Simulation summary

1. cubic Y2O3 [Ia-3], Al on Y's site next to a vacancy of O, charge +1, spin 1/2, on the Y site with 6 O at a mean 2.28 Å, about C1 symmetry, nucleus: Y with 5 O at 2.21 to 2.37 Å, with the most spin: HSE06 (remark: hardly checked against measurements for such a metal; the orbital term is left out, and may be large; the isotropic part lacks core polarization) smallest-magnitude principal component of A(⁸⁹Y) -77.9 MHz, ⁸⁹Y HFC principal value (middle in magnitude) -79.5 MHz, ⁸⁹Y hyperfine A-tensor eigenvalue of largest magnitude -96.6 MHz